First-principles data

Crystal & System & Method & Remark & Result \\
\hline
gaseous Y(EtCp) & name: (ethylcyclopentadienyl)yttrium & binary-encounter-Bethe (BEB) theory on G0W0 levels//ωB97X-D3(BJ) & not checked against measurements; a ground state's spin is unsure & total electron-impact ionization cross section at the peak 24.5 Å²; incident electron energy at maximum ionization cross section 62 eV \\
gaseous SnMe3(dmae) & name: (2-dimethylaminoethoxo)trimethyltin & binary-encounter-Bethe (BEB) theory on G0W0 levels//ωB97X-D3(BJ) & this method missed its lab check & total electron-impact ionization cross section at the peak 30.0 Å² \\